First-principles data

| compound | space group | functional | remark | E_mix (ref. GdCd₃ and LaCd₃, both P63/mmc) [meV/atom] |
|---|---|---|---|---|
| Cd12 Gd1 La3 | P6̄m2 | DFT-HSE06 | doubtful: it includes the strain energy of another functional's geometry | 4.535 |